Simulation summary

At the r²SCAN+rVV10 level, Ba$_2$PtGaN (space group P2$_1$/m) shows a gallium 4p occupation number per atom of 2.0, a barycentre of the filled part of the Ga 4p band referenced to the Fermi energy of -3.04 eV, a nitrogen 2p occupation number per atom of 4.5 and a barycentre of the filled part of the N 2p band referenced to the Fermi energy of -2.47 eV.
According to r2SCAN meta-GGA, CrCoGe (space group P6$_3$/mmc) has a chromium 3d occupation number per atom of 5.1, a barycentre of the filled part of the Cr 3d band referenced to the Fermi energy of -2.40 eV, a cobalt 3d occupation number per atom of 8.0, a barycentre of the filled part of the Co 3d band referenced to the Fermi energy of -1.83 eV, a germanium 4s occupation number per atom of 1.4 and a barycentre of the filled part of the Ge 4s band referenced to the Fermi energy of -9.83 eV.